{"compound": "CaF6Si", "space_group": "Fm-3m", "method": "LDA", "formation energy per atom [eV/atom]": -3.8, "experiment": "CaF6Si (tetragonal): formation enthalpy = -2824 kJ/mol (298.15 K)"}
{"compound": "ordered Sr0.5Ca0.5Br2", "space_group": "Cmmm", "system": "at the lattice parameters of SrCaCl4", "method": "PBEsol", "minimum optical phonon frequency ω_min at the Γ point (imaginary modes negative) [1/cm]": -48.99, "average high-frequency dielectric constant": 3.417, "n_avg (long-wavelength limit, mean over directions)": 1.849}
{"compound": "Cs2LiNaSe2", "space_group": "P-4m2", "method": "WC", "calculated electronic band gap [eV]": 2.3}
{"compound": "Cu3Ir", "space_group": "P-6m2", "method": "LDA", "formation energy per atom [eV/atom]": 0.1}